## Ni3Cu2Al (space group P-3)
HSEsol results
density of states within about 0.4 eV of the Fermi level: 0.439 states/eV per atom

## Ti2Ru3Sb2 (11-20) (space group R3m), 10.9 Å film
N12 results
ionization potential: 3.75 eV

## PtSSe (space group Cm), two-dimensional structure, 2 layers
HSE06+D3 results
cleavage energy: 0.36 J/m²

## La2GaTe (11-20) (space group R-3m), 10.8 Å film
r²SCAN+SOC results
work function: 2.62 eV

## Li2NiO2 (0001) (space group P-3m1), 14.8 Å film
PBEsol+U results
electron affinity: 0.35 eV

## HfTa2Nb2, (0001) slab, about 10 Å thick (on the ordered crystal's own axes), with V for the outermost Ta
LDA+SOC results
density of states within about 0.2 eV of the Fermi level: 1.475 states/eV per atom
largest spin moment on one atom: 1.128 μB
largest orbital moment on one atom, in size: 0.052 μB

## Zr3GeO8 (space group P-43m)
r²SCAN results
remark: doubtful
hole mass (harmonic mean over directions): 2.914 m_e

## CaLa3Se4 (space group Pm-3m), neutral lanthanum antisite on the calcium site (La_Ca), 32-atom cell
r²SCAN+D3(BJ)-ATM results
density of states within about 0.4 eV of the Fermi level: 0.529 states/eV per atom

## Au2In3Sn (space group P-4m2)
OFR2 results
density of states within about 0.4 eV of the Fermi level: 0.347 states/eV per atom

## La2Zn6Ge3 (space group P-62m), Al substituting for Zn (7-fold site), 1 in 18
LDA results
remark: doubtful: it includes the strain energy of another functional's geometry
substitution energy: 0.15 eV

## Cd2HgSe2Te (space group Imm2)
r²SCAN results
mean electron effective mass: 0.04 electron masses

## Cs2WBr6 (space group Fm-3m), (111) surface, 6.1 Å film
PBEsol results
surface energy: 0.08 J/m²

## B20 PdAl, substitutional silver impurity at the palladium site (Ag_Pd), 1 in 16
r²SCAN results
lattice constant a: 4.875 Å
mean distance from the doped site to its 13 nearest neighbours: 2.818 Å
change in volume per atom: 0.675 %

## ScHfPtPd (space group F-43m), neutral missing palladium atom (V_Pd), 32-atom cell, from the pure elements
HSE06 results
remark: doubtful: it includes the strain energy of another functional's geometry
formation energy: 2.00 eV

## MgAl2GeN4 (100) (space group I-42m), 11.3 Å film
r²SCAN-L results
ionization potential: 5.97 eV

## Ti5Te4 (space group I4/m)
LDA results
density of states within about 0.4 eV of the Fermi level: 0.833 states/eV per atom

## Pd2Se3 (space group R-3c), Te substituting for Se, 1 in 24
r²SCAN results
lattice constant a: 6.502 Å
lattice constant c: 16.90 Å
mean distance from the doped site to its 4 nearest neighbours: 2.645 Å
change in volume per atom: 0.906 %

## Mn3Fe (0001) (space group P63/mmc), 11.7 Å film
LDA results
density of states within about 0.2 eV of the Fermi level: 1.091 states/eV per atom

## ZrTiGeSi3 (space group C2), (100) surface, 4.3 Å film
WC results
density of states within about 0.2 eV of the Fermi level: 0.452 states/eV per atom

## Ir2CoNiRh2Al8 (space group Imm2)
LDA results
remark: doubtful: it includes the strain energy of another functional's geometry
energy of mixing from IrCoRhAl4 and IrNiRhAl4 in the Amm2 structure: 0.796 meV/atom

## Al6N3P2As (space group Pm)
HSE06 results
calculated widest gap near the Fermi level: 0.390 eV
calculated gap between filled and empty levels: 0.390 eV

## In6N5As (space group P31m), neutral missing indium atom (V_In) (site 3 of 3), 36-atom cell
LDA results
calculated gap between filled and empty levels: 0.000 eV

## AuAg4 (10-11) (space group R-3m), 9.9 Å film
r²SCAN results
mean distance to the nearest neighbour: 2.832 Å
distance between the film's outermost nuclei: 9.149 Å
shortest distance between two atoms: 2.807 Å

## ZrTiNb2I12 (space group C2/m)
PET-OMat-S (machine-learned potential) results
remark: doubtful: it includes the strain energy of another functional's geometry
energy of mixing from ZrNbI6 and TiNbI6 in the P-31m structure: -0.033 meV/atom

## NaBaScSi2O7 (space group P21/m), neutral missing oxygen atom (V_O) (site 4 of 5), 24-atom cell
WC results
calculated widest gap near the Fermi level: 2.757 eV
calculated gap between filled and empty levels: 2.757 eV

## FeAl6Ge2 (space group P31m), substitutional lead impurity at the germanium site (Pb_Ge), 1 in 12
PBEsol results
remark: doubtful: the cells may differ in a second way, such as a distortion that only some of them made, so their differences needn't come from the stated change
density of states within about 0.4 eV of the Fermi level: 0.289 states/eV per atom

## TlInSe (space group C2/m)
r²SCAN results
volume: 30.5 Å³ per atom

## InNiSb (space group F-43m)
HSE06 results
calculated band gap: 0.00 eV

## Y6Sb2As3Te (space group P-1), substitutional molybdenum impurity at the antimony site (Mo_Sb), 1 in 6
HSE06 results
density of states within about 0.4 eV of the Fermi level: 0.211 states/eV per atom
spin polarisation near the Fermi level: -3.94 %
largest spin moment on one atom: 1.772 μB

## wurtzite cadmium selenide, substitutional zinc impurity at the cadmium site (Zn_Cd), 4.17% Zn
HSE06 results
lattice constant a: 4.334 Å
lattice constant c: 7.068 Å
mean distance from the doped site to its 4 nearest neighbours: 2.500 Å
change in volume per atom: -0.933 %

## Ru2Co (0001) (space group P-3m1), 18.9 Å film
PBEsol+SOC results
net magnetic moment: 0.34 μB per atom

## Ti5MnRh4 (101) (space group P4/mmm), 5.8 Å film
r²SCAN results
density of states within about 0.2 eV of the Fermi level: 0.981 states/eV per atom